DFT results

Calculations on SbAsAg2Se4 (space group #10) with DFT (LDA) (remark: doubtful: it includes the strain energy of another functional's geometry) yield an energy of mixing from SbAgSe2 and AsAgSe2 in the R-3m structure of 10.90 meV/atom.